DFT results

Measurements on SbSeBr (SbSI type, Pnma) find a band gap of 1.84 eV. According to r²SCAN+D4, SbSeBr (P63mc) has a theoretical E$_{gap}$ of 1.1 eV.
According to PBEsol, NiNb$_{3}$O$_{8}$ (Cm) (fixed V$_{3}$NiO$_{8}$ cell) has a theoretical E$_{gap}$ of 0.0 eV.